Computed values

compound & functional & remark & Hf-N separation at the saddle point for the dissociating bond [angstrom] & abs(ν_imag) at the TS, rigid slab [1/cm] & q_ads(TS), net Bader charge [e] & zero-point energy contribution to the forward activation barrier [eV] \\
\hline
Hf(NH)Cl₄(ads) → HfCl₄(ads) + NH(ads) on mixed-terminated (Hf/N) HfN(100) & rev-vdW-DF2 & the program warned about an electronic state; the barrier may be too low, as DFT didn't follow the whole path & 3.01 & 32 & -1.74 & -0.02 \\